Simulation summary

Q: What does r2SCAN+U give for V3Ti2Li3O10 (P-1)?
A: The volume is 10.2 Å³/atom.

Task: estimate the r2SCAN meta-GGA result for Ta5ScC5 (C2/m).
Answer: volume 12.1 Å³/atom